Simulation summary

| Compound | Symmetry | Case | Functional | Substitution energy E_sub [eV] |
|---|---|---|---|---|
| intermetallic AgCu4Sn | F-43m | Al_Sn, 1 out of 4 | DFT (PBEsol) | -0.15 |